Computed values

Crystal	Space group	Case	Method	Result
MnNi$_{2}$Ge$_{2}$	No. 63	+1.8% [010]/[100] shear strain	PBE	density of electronic states g(E) within roughly 0.2 eV on either side of the Fermi level 0.437 states/eV per atom; near-E$_{F}$ spin polarization 6.01 %; largest single-site spin moment (m$_{max}$) 3.481 μB; energy relative to the unstrained structure 0.691 meV/atom; τ$_{shear}$ 0.874 GPa
Ta$_{4}$CN$_{3}$	No. 221	-	r²SCAN	density of electronic states g(E) within roughly 0.2 eV on either side of the Fermi level 0.409 states/eV per atom